Q: What does r²SCAN+D3(BJ)-ATM give for an O dopant on a C site (O_C) in Sc5C (R-3m) (1-in-4 replacement)?
A: The density of states within about 0.4 eV of the Fermi energy is 1.195 states/eV per atom.

Q: What does r²SCAN give for a Mg dopant on a Sn site (Mg_Sn) in AuInSn (P4_2/mmc) (1-in-8 replacement) (remark: doubtful)?
A: The substitution energy is -0.99 eV.

Task: estimate the MGGAC result for a Ge dopant on an As site (Ge_As) (site 1 of 2) in ordered BeSiP0.5As1.5 (C2) (dopant: Ge, 4.17%).
Answer: theoretical widest gap in the density of states around EF 1.543 eV and theoretical gap between the highest occupied and lowest unoccupied levels 0.000 eV

Task: estimate the r²SCAN result for a Pt dopant on an Ag site (Pt_Ag) (site 4 of 7) in Pd3Ag13 (Amm2) (1-in-26 replacement).
Answer: substitution energy -0.06 eV

Task: estimate the HISS result for the (010) SrS3 surface (Aea2) (t_film = 16.1 Å).
Answer: IP 5.95 eV

Q: What does HISS give for a Rh dopant on a Pd site (Rh_Pd) in A15 V3Pd (1-in-8 replacement)?
A: The density of states within about 0.4 eV of the Fermi energy is 0.700 states/eV per atom.

Task: estimate the r²SCAN-L result for a Sc dopant on an In site (Sc_In) in ordered In0.25Al0.75N (Cmmm) (1-in-4 replacement) (remark: doubtful: it includes the strain energy of another functional's geometry).
Answer: substitution energy -5.04 eV

Q: What does r²SCAN+rVV10 give for the (100) Mg4PdAl surface (I422) (t_film = 16.8 Å)?
A: The density of states within about 0.2 eV of the Fermi energy is 0.424 states/eV per atom.

Task: estimate the GGA-PBEsol result for a neutral vacancy on the Al sublattice (V_Al) (site 2 of 2) in Lu3AlO6 (R-3) (40-atom simulation cell).
Answer: total spin moment ms of the cell 2.991 μ_B and highest spin moment of any atom 0.200 μ_B

Q: What does MACE-MPA-0+D3(BJ) (machine-learned potential) give for BaSrHfSe4 (Pm)?
A: The E_form is -1.71 eV per atom.

Task: estimate the BEEF-vdW result for the (100) Ca2Pt2In surface (C2/c) (t_film = 4.8 Å).
Answer: density of states within about 0.2 eV of the Fermi energy 0.555 states/eV per atom

Task: estimate the r²SCAN result for NaRhF6 (Fm-3m).
Answer: E_form -1.98 eV per atom